amorphous InGaZnO4 of low density (5.24 g/cm³), O atom (neighbours Ga at 1.82 Å (which has 4 O), Zn at 2.09 Å (5 O), In at 2.15 Å (4 O); 3.84 Å from the defect) at interstitial H (charge -1; as H on metal; nearest metals In at 1.9 Å, In at 2.1 Å, Ga at 3.1 Å, Zn at 3.3 Å and Zn at 3.5 Å)
functional: DFT (r2SCAN)
remark: not checked against measurements; a learned potential made the glass; usually not the lowest form at this charge; without the cell's charged background, about 0.2 eV higher per unit of positive charge; with the core hole its sign may differ
O 1s binding energy shift in the initial-state approximation, relative to the O mean in the pristine film: -0.45 eV
O 1s binding energy shift without final-state effects, relative to the same atom in the absence of the defect: -0.62 eV